Q: What does r2SCAN meta-GGA give for a Zn atom (bonded to 4 O; 3.31 Å from the defect) at an O vacancy (charge +2; the missing O was bonded to 1 Ga and 2 Zn; nearest metals Zn at 2.2 Å, Zn at 2.3 Å, Ga at 2.7 Å, Ga at 3.1 Å and Zn at 3.3 Å) in amorphous Ga-Zn oxide (Ga:Zn = 1:5) (remark: such values missed their lab check; a learned potential made the glass; includes a lasting rearrangement of the glass)?
A: The quadrupole coupling C_Q of ⁶⁷Zn is 46.9 MHz and the field-gradient asymmetry η is 0.21.

Task: estimate the r2SCAN+rVV10 on rescaled rev-vdW-DF2 geometries result for substitutional Pd at the Ta site 4.0 Å below the Al-terminated Al3Ta(110) surface (remark: the same calculation in rev-vdW-DF2 missed its lab check on pure metals).
Answer: substitution energy (Pd taken from solid Pd, Ta returned to solid Ta) 0.28 eV

Q: What does PBEsol on HSE06 geometries give for Al on Hf's site next to Ti on Hf's site in HfZrO4 (space group Pc) (polar orthorhombic phase, Hf and Zr in alternate (001) planes, charge -2, spin 1/2, about C1 symmetry, nucleus: Hf with 7 O at 2.01 to 2.32 Å, 3.77 Å from the atom with the most spin)?
A: The net spin on the atom (in its Voronoi cell) is 0.002 electrons.

Q: What does HSE06 on r2SCAN geometries give for an O atom (bonded to 3 Ga; 3.92 Å from the defect) at an O vacancy holding one H (charge +1; as H on metal; the missing O was bonded to 3 Ga; nearest metals Ga at 1.8 Å, Ga at 2.2 Å, Ga at 2.3 Å, Ga at 3.1 Å and Ga at 3.6 Å) in glassy Ga2O3 (remark: such values missed their lab check; a learned potential made the glass)?
A: The quadrupole coupling C_Q of ¹⁷O is 5.71 MHz.

Q: What does r2SCAN+rVV10 give for a shorted capacitor of wurtzite Al0.67Sc0.33N (0001) between Ru(0001) electrodes (8 cation planes thick, ordered alloy with zigzag chains of the rarer cation, hcp Ru strained to fit the film, abrupt single-domain model, with 2/3 N added for each outermost cation at its top interface) (remark: not checked against measurements)?
A: The difference between the polarities in the two interfaces' mean electron barrier (polarized up minus down) is -0.25 eV, the energy difference between the polarities (polarized up minus down) is -2.04 J/m² and the voltage on the top electrode that makes both polarities equally stable (to first order) is 0.97 V.

Task: estimate the RPBE result for cubic aluminum arsenide (AlAs) (space group F-43m) (under a constant hydrostatic pressure of 8 GPa, in shear on (111) along [11-2], other stresses relaxed, stress and strain counted from the hydrostatic state).
Answer: true shear stress (at 21% shear strain) 3.82 GPa, true shear stress (at 24.5% shear strain) 4.00 GPa, true shear stress (at 28% shear strain) 4.04 GPa and true shear stress (at 31.5% shear strain) 3.95 GPa

Task: estimate the harmonic transition-state theory on r2SCAN+rVV10//rev-vdW-DF2 result for the elementary step SiH2Cl2* → SiH2Cl* + Cl* on NiSi(111) (Ni/Si termination) precovered with 6.9 Cl nm⁻² (1.16 nm² cell) (remark: the same calculation in rev-vdW-DF2 missed its lab check on clean surfaces' barriers).
Answer: log10 of the forward rate constant in s⁻¹ (200 °C) -1.7, log10 of the forward rate constant in s⁻¹ (300 °C) 0.5, log10 of the forward rate constant in s⁻¹ (400 °C) 2.0 and log10 of the reaction probability per collision from the gas (300 °C, if the layer doesn't block it) -12.4

Q: What does r2SCAN on HSE06 geometries give for rhenium replacing tin in rutile tin dioxide (space group P4_2/mnm) (charge +2, spin 1/2, about D2h symmetry, nucleus: O with 3 Sn at 2.05 to 2.10 Å, 3.78 Å from the atom with the most spin, mean of 4 alike) (remark: in a test radical the isotropic part was over 25% off the all-electron value)?
A: The isotropic ¹⁷O hyperfine coupling a is -10.3 MHz and the axial ¹⁷O hyperfine coupling b (A∥ = a + 2b) is -2.03 MHz.

Q: What does LAK on r2SCAN geometries give for an H atom (neighbours Zn at 1.64 Å (which has 3 O), Zn at 1.84 Å (4 O); nearest O at 2.31 and 2.56 Å) at an O vacancy with one H 3.6 Å away (charge 0; as H on metal; the missing O was bonded to 1 In, 1 Ga and 2 Zn; the metals nearest to the vacant site are In at 2.0 Å, In at 2.0 Å, Zn at 2.1 Å, Ga at 2.6 Å and Zn at 3.3 Å) in amorphous mixed oxide of indium, gallium and zinc in the atomic proportions 1:1:2 (remark: a learned potential made the glass; it may ionize in a larger cell; this form is never the stable one in HSE06)?
A: The net s spin on the atom (in its PAW sphere) is 0.003 electrons.

Task: estimate the LAK on r2SCAN geometries result for Li-substituted CdTe (F-43m, 6.25% Li occupancy on the Cd site, 9.0×10²⁰ cm⁻³) (periodic array of neutral dopants, at the undoped r2SCAN+rVV10 lattice, no spin-orbit coupling) (remark: the same calculation in HSE06 missed its lab check).
Answer: rise of the absorption edge (undoped host with as many holes in rigid bands) 0.373 eV, optical effective mass (undoped host with as many holes in rigid bands) 0.643 m_e and unscreened plasma energy (undoped host with as many holes in rigid bands) 1.39 eV

Q: What does r2SCAN meta-GGA give for a complex of boron replacing gallium and a vacant arsenic site in gallium arsenide (GaAs) (net spin 0 μB at charge +3 and 1 μB at charge +2) (remark: one charge is never the lowest (negative U); this method missed its lab check)?
A: The transition level above valence band (+3/+2) is 0.05 eV and the transition level below conduction band (+3/+2) is 0.91 eV.

Q: What does HSE06 + a hydrogenic model with r2SCAN's band mass give for erbium replacing cadmium in cadmium telluride (CdTe) (remark: spin-orbit coupling matters here, and is left out; this method missed its lab check; 4f levels left out)?
A: The transition level above valence band (+1/0) is 1.56 eV and the transition level below conduction band (+1/0) is 0.01 eV.

Task: estimate the r2SCAN ΔSCF on r2SCAN+rVV10 geometries result for a C atom (in a molecule with no bond to the surface; bonded to H, 2 C and Ru; one of 8 alike) of intact adsorbed Ru(EtCp)2 on amorphous Si3N4 surface with 4.3 NH2 and 4.3 NH groups per nm² (coverage 0.86 per nm²) (remark: not checked against measurements; one small patch, and a learned potential made the glass; the surface is metastable, as it has a lower form).
Answer: core-level C 1s binding-energy shift (relative to C bonded to H, 2 C and Ru in gaseous Ru(EtCp)2, a mean over 8 such atoms) -0.90 eV, initial-state part of the C 1s shift (relative to C bonded to H, 2 C and Ru in gaseous Ru(EtCp)2, a mean over 8 such atoms) -0.13 eV and final-state (screening) part of the C 1s shift (relative to C bonded to H, 2 C and Ru in gaseous Ru(EtCp)2, a mean over 8 such atoms) -0.77 eV

Q: What does r2SCAN meta-GGA give for an In atom (bonded to 5 O; 3.88 Å from the defect) at an O vacancy (charge 0; the missing O was bonded to 3 In; nearest metals In at 1.5 Å, In at 1.9 Å, In at 2.7 Å, In at 2.8 Å and Zn at 2.9 Å) in amorphous InZnO_x (In/Zn = 5/1) (remark: such values missed their lab check, which had only other elements; a learned potential made the glass)?
A: The quadrupole coupling C_Q of ¹¹⁵In is 199 MHz and the field-gradient asymmetry η is 0.60.

Task: estimate the r2SCAN+rVV10 result for CO2 on an otherwise clean Cu(100) surface (coverage 0.99 per nm², intact).
Answer: shortest nonbonded distance from adsorbate O to surface Cu 3.03 Å and largest change in C-O bond length on adsorption 0.002 Å

Q: What does HSE06 hybrid DFT give for O-vacancy defect near the interface of an amorphous ZrO2 film on amorphous SiO2 (2.0 Å into the amorphous ZrO2 from interface 2, at a site bonded to 3 Zr, Fermi level at the VBM of amorphous ZrO2, against O2 molecules) (remark: one site in one model; not checked against measurements)?
A: The formation energy (charge 0) is 5.74 eV.

Task: estimate the rev-vdW-DF2 result for the reaction Ta(NH3)Cp(CO)* → Ta(NH3)(Cp)* + CO* on N-terminated ε-TaN(10-11) (remark: this method missed its lab check).
Answer: activation barrier from the adsorbed reactant 0.79 eV

Q: What does r2SCAN-D4/SMD//B3LYP-D4 give for the aqueous cleavage of the Sn-O bond of Sn(OH)3-OZn(OH)(H2O)2 (a cluster model of an oxide of In, Ga, Zn or Sn, such as IGZO or ITO) by HF with H3O⁺ (3 further explicit waters, etchant at 1 mol/L, its parts already together, a path on which the metal first binds the new group) (remark: this method missed its lab check; includes the metal's uptake of water; the metal may hold too few waters; forms with a further bridge, which can be much lower, were left out)?
A: The Gibbs energy of the reactant complex relative to the separated reactants (25 °C) is -159.3 kJ/mol.

Task: estimate the LAK on r2SCAN geometries result for an O atom (bonded to 2 In and 2 Zn; 2.82 Å from the defect) at interstitial H (charge -1; as H on metal; nearest metals Zn at 1.6 Å, In at 1.9 Å, Zn at 2.2 Å, In at 3.2 Å and In at 3.2 Å) in amorphous In-Zn oxide (In:Zn = 1:1) (remark: such values missed their lab check; a learned potential made the glass; usually not the lowest form at this charge).
Answer: quadrupole coupling C_Q of ¹⁷O 1.70 MHz

Task: estimate the TASK result for an As dangling bond (backed by one As, one Ga and one In) with added OH near the interface of Al2O3 on As-terminated In0.5Ga0.5As(001) (1.3 Å into the In0.5Ga0.5As from interface 2, the lower As-terminated (001) face of In0.5Ga0.5As against Al2O3) (remark: one site in one model; one charge is only metastable; a lower structure may be missing; the passivant doesn't stay bonded at the defect; the defect moves or rebonds away from this site; its depth differs with its charge; the same calculation in HSE06 missed its lab check).
Answer: transition level above valence band of In0.5Ga0.5As (-1/-2) -0.44 eV

Task: estimate the r2SCAN meta-GGA result for As substitutional for Si at the C11b MoSi2 (211) twin boundary (substituting for Si 3.4 Å from the boundary plane, one solute atom per 0.85 nm²) (remark: not checked against measurements).
Answer: segregation energy from a substitutional site in bulk MoSi2 (negative if bound) 0.07 eV

Task: estimate the r2SCAN meta-GGA result for wurtzite-structure BeO with 4.17% of its cation sites occupied by Mg (stress-free, one quasi-random Be46Mg2O48 cell, uniform polarization reversal through the layered hexagonal structure) (remark: not checked against measurements).
Answer: energy of the reversed state relative to the start, with the dopants left in place 0.0 meV per formula unit

Task: estimate the DFT (PBEsol) result for interstitial vanadium (V, which isn't a vacancy) in bixbyite In2O3 (space group Ia-3) (in the lowest form on its migration path) (remark: a doubtful electronic state; not checked against measurements).
Answer: relaxation volume (charge +3, Fermi level at the valence band top) 17.2 Å³ and relaxation volume (charge +3, Fermi level at the conduction band bottom) 33.2 Å³

Q: What does r2SCAN+rVV10 give for the band of the torsion of CH3 bonded to N (mixed with the W-N stretch of N bonded to two C and two W; one mode per cell) at the reacting site after the step SiMe3(NMe2) → SiMe3* + NMe2* on O/W(110) (2×1), 0.5 ML in threefold hollow sites (1.1 nm² cell) (remark: the product may have lower forms; less sure, as it couples to atoms that were held)?
A: The share of the named motion in the band is 58 %.

Task: estimate the harmonic transition-state theory on r2SCAN+rVV10//rev-vdW-DF2 result for EtCp* → cyclo[C(CHCH3)CHCHCHCH]* + H* on Rh(100) (remark: the same calculation in rev-vdW-DF2 missed its lab check on barriers).
Answer: log10 of the forward rate constant in s⁻¹ (200 °C) 11.7, log10 of the forward rate constant in s⁻¹ (300 °C) 11.8, log10 of the forward rate constant in s⁻¹ (400 °C) 11.8 and log10 of the backward rate constant in s⁻¹ (300 °C, per site at unit coverages) 6.1

Task: estimate the DFT (PBEsol) result for monoclinic (P21/c) HfO2 with Y on 6.25% of the cation sites and Nb on 6.25% of the cation sites (clamped to the polar phase's (001) plane at -2% biaxial strain, in its own lowest orientation, one quasi-random Hf28Y2Nb2O64 cell) (remark: not checked against measurements).
Answer: energy relative to the polar Pca21 film -43.3 meV per formula unit

Task: estimate the r2SCAN with a full core hole result for the O atom (of those within 4 Å) whose 1s level changes most at an O vacancy (charge 0) in amorphous mixed oxide of indium, gallium and zinc in the atomic proportions 1:2:1 (remark: such values missed their lab check; a learned potential made the glass; some sites include a lasting rearrangement of the glass).
Answer: scatter (1σ) of the centroid of the O K-edge absorption (over 32 sites) 0.25 eV, centroid of the O K-edge absorption (over 528 to 548 eV, with 1 eV broadening, calibrated to ZnO's measured peak, mean over the 7 sites where it's bonded to 2 Ga and 1 Zn) 538.77 eV, centroid of the O K-edge absorption (over 528 to 548 eV, with 1 eV broadening, calibrated to ZnO's measured peak, mean over the 3 sites where it's bonded to 2 In and 1 Ga) 538.37 eV, centroid of the O K-edge absorption (over 528 to 548 eV, with 1 eV broadening, calibrated to ZnO's measured peak, mean over the 4 sites where it's bonded to 1 In and 2 Ga) 538.64 eV, centroid of the O K-edge absorption (over 528 to 548 eV, with 1 eV broadening, calibrated to ZnO's measured peak, mean over the 9 sites where it's bonded to 1 In, 1 Ga and 1 Zn) 538.62 eV and centroid of the O K-edge absorption (over 528 to 548 eV, with 1 eV broadening, calibrated to ZnO's measured peak, mean over the 3 sites where it's bonded to 1 In, 1 Ga and 2 Zn) 538.65 eV

Task: estimate the rev-vdW-DF2 result for the elementary step Mo(C6H6)(CO)3(ads) → Mo(cyclo[CCHCHCHCHCH])(CO)3(ads) + H(ads) on Mo(110) precovered with 9.1 NH nm⁻² (1.75 nm² cell) (remark: this method missed its lab check on clean surfaces' barriers; the barrier may be too high, as the path starts above the reactants' lowest state; counts from the reactant's rearranged layer; the top may be too high, as its layer is in a higher form than the reactant's).
Answer: energy of the transition state relative to the gas-phase reactant -2.27 eV

Q: What does HISS give for the nitrogen-vacancy–hydrogen complex near the interface of SiO2-capped GaN(1-100) (0.5 Å into the GaN from interface 1) (remark: one site in one model; the defect moves or rebonds away from this site; includes a wider rearrangement of the stack; its depth differs with its charge; not checked against measurements)?
A: The passivation reaction energy (negative if exothermic) exchanging atoms with H2 molecules (Fermi level at mid-gap of GaN) is -0.58 eV.

Q: What does binary-encounter-Bethe (BEB) theory on G0W0 levels//ωB97X-D3(BJ) give for gaseous RuI(CO)3 (name: tricarbonyliodoruthenium) (remark: not checked against measurements)?
A: The total electron-impact ionization cross section at 10 eV is 0.634 Å², the total electron-impact ionization cross section at 12 eV is 2.32 Å², the total electron-impact ionization cross section at 15 eV is 4.72 Å², the total electron-impact ionization cross section at 20 eV is 8.54 Å², the total electron-impact ionization cross section at 30 eV is 14.5 Å² and the total electron-impact ionization cross section at 50 eV is 19.0 Å².

Q: What does PBEsol on HSE06 geometries give for a complex of lanthanum replacing aluminum and zirconium replacing aluminum in corundum (alumina) (charge -1, spin 1, about C1 symmetry, nucleus: O with 3 Al at 1.82 to 2.02 Å and 1 La at 2.42 Å, 3.35 Å from the atom with the most spin)?
A: The isotropic ¹⁷O hyperfine coupling a is -5.69 MHz, the axial ¹⁷O hyperfine coupling b (A∥ = a + 2b) is -1.51 MHz, the quadrupole coupling eQVzz/h of ¹⁷O is 3.13 MHz and the net spin on the atom (in its Voronoi cell) is 0.046 electrons.

Q: What does CCSD(T)//ωB97X-D3(BJ) give for gaseous PCl2(OtBu) (name: (tert-butoxy)dichlorophosphine) (remark: not checked against measurements)?
A: The vertical ionization energy is 9.76 eV, the adiabatic ionization energy is 8.85 eV, the adiabatic electron affinity is 0.92 eV and the anion vertical detachment energy is 3.19 eV.